Simulation summary

According to DD-RSH-CAM, the $\mathrm{Mo_{Zn}}$ defect in zinc telluride (ZnTe) has a closest molybdenum–zinc distance, charge state -2 of 2.64 Å and a distance of the Mo atom from the lattice site, charge -2 of 2.64 Å.